Interstitial Au in α-AlF3 [R-3c] was studied in hybrid DFT (HSE06), where its nearest-neighbor Au-F distance (charge state +2) equals 2.08 angstrom, its nearest-neighbor Au-F distance (charge state +1) equals 2.26 angstrom and its nearest-neighbor Au-F distance (charge state -1) equals 2.30 angstrom.